Calculated properties

When Au3PdSr4 (Pmm2, No. 25) (uniaxially strained by +1.5% along [001]) is calculated with DFT-r2SCAN, the lattice constant a is 4.303 Å, the lattice constant b is 4.642 Å, the lattice constant c is 11.70 Å, the density is 7.449 g/cm³, the mean distance to the nearest neighbour is 3.075 Å and the shortest distance from Au to its first shell of neighbours is 2.875 Å.

When C7Ge5 (Cm, No. 8) (biaxial ε∥ = -1.2%, (001) plane) is calculated with DFT-r2SCAN, the lattice constant a is 10.31 Å, the lattice constant b is 2.965 Å, the lattice constant c is 9.369 Å, the density is 5.624 g/cm³, the mean distance to the nearest neighbour is 1.769 Å and the shortest distance from C to its first shell of neighbours is 1.580 Å.

We ran DFT-r2SCAN on BaO6RuSb (P312, No. 149) and found that its lattice constant a is 5.277 Å, its lattice constant c is 5.774 Å, its density is 5.439 g/cm³ and its mean distance to the nearest neighbour is 2.048 Å.

When C5Nb2Si2Zr (P3m1, No. 156) (P3m1-ordered, unlike-pair fraction 20%) is calculated with DFT-r2SCAN, the lattice constant a is 3.289 Å, the lattice constant c is 13.93 Å, the density is 5.004 g/cm³ and the mean distance to the nearest neighbour is 1.996 Å.

We ran r2SCAN+D3(BJ) on As8Te3 (R-3m, No. 166) and found that its lattice constant a is 3.882 Å, its lattice constant c is 61.02 Å, its density is 6.142 g/cm³, its mean distance to the nearest neighbour is 2.676 Å, its shortest distance from As to its first shell of neighbours is 2.558 Å and its longest distance from As to its first shell of neighbours is 2.945 Å.

When S3SeSnV (Ima2, No. 46) is calculated with DFT-PBEsol, the lattice constant a is 7.753 Å, the lattice constant b is 10.29 Å, the lattice constant c is 6.536 Å, the density is 4.394 g/cm³, the mean distance to the nearest neighbour is 2.400 Å and the shortest distance from Se to its first shell of neighbours is 2.524 Å.

When ClNdO4Sb2 (P4/mmm, No. 123) is calculated with DFT-PBEsol, the lattice constant a is 3.803 Å, the lattice constant c is 8.668 Å, the density is 6.454 g/cm³ and the mean distance to the nearest neighbour is 2.331 Å.

When PbS5Sn4 (I4, No. 79) is calculated with DFT-PBEsol, the lattice constant a is 9.143 Å, the lattice constant c is 5.778 Å, the density is 5.792 g/cm³ and the mean distance to the nearest neighbour is 2.849 Å. Measurements on PbS5Sn4 (montesite) find a density of 5.66 g/cm³ (natural, massive; species status uncertain).

When TiNb4 (C2/m) (+0.8% uniaxial strain along [100]) is calculated with DFT-r2SCAN, the lattice constant a is 13.95 Å, the lattice constant b is 4.602 Å, the lattice constant c is 2.815 Å, the density is 7.801 g/cm³, the mean distance to the nearest neighbour is 2.810 Å and the shortest distance from Ti to its first shell of neighbours is 2.815 Å.

When GaSe2Y3 (Immm, No. 71) is calculated with DFT-r2SCAN, the lattice constant a is 4.014 Å, the lattice constant b is 5.819 Å, the lattice constant c is 12.66 Å, the density is 5.552 g/cm³ and the mean distance to the nearest neighbour is 2.897 Å.

We ran DFT-r2SCAN on Cu2SSe3SnZn (P1, No. 1) (uniaxially strained by -1.5% along [001]) and found that its lattice constant a is 5.645 Å, its lattice constant b is 5.652 Å, its lattice constant c is 6.773 Å, its density is 5.444 g/cm³, its mean distance to the nearest neighbour is 2.359 Å and its shortest distance from Zn to its first shell of neighbours is 2.348 Å.

When Bi4Br2Ru (I4/m, No. 87) is calculated with r2SCAN+D3(BJ) (remark: doubtful: the cell's symmetry or starting geometry may have kept it from a lower structure), the lattice constant a is 11.39 Å and the density is 8.273 g/cm³.

When Mo3NiW2 (Cm, No. 8) is calculated with DFT-r2SCAN, the lattice constant a is 9.097 Å, the lattice constant b is 2.629 Å, the lattice constant c is 8.550 Å, the density is 13.08 g/cm³, the mean distance to the nearest neighbour is 2.625 Å and the β of the conventional cell is 117.5 °.

We ran DFT-r2SCAN on AuBiIn2Sn (P3m1, No. 156) (biaxial ε∥ = +1.5%, (0001) plane) and found that its lattice constant a is 4.611 Å, its lattice constant c is 7.531 Å, its density is 9.034 g/cm³, its mean distance to the nearest neighbour is 2.881 Å, its shortest distance from Sn to its first shell of neighbours is 2.958 Å and its longest distance from Sn to its first shell of neighbours is 3.328 Å.

When Ag4CuNiSn2 (Pm, No. 6) (uniaxially strained by -0.5% along [100]) is calculated with DFT-r2SCAN, the lattice constant a is 5.212 Å, the lattice constant b is 4.532 Å, the lattice constant c is 5.793 Å, the density is 9.620 g/cm³, the mean distance to the nearest neighbour is 2.695 Å and the shortest distance from Cu to its first shell of neighbours is 2.662 Å.

We ran DFT-r2SCAN on Zr4ZnC2Bi (P-6m2) and found that its lattice constant a is 3.393 Å, its lattice constant c is 14.39 Å, its density is 7.680 g/cm³ and its mean distance to the nearest neighbour is 2.503 Å.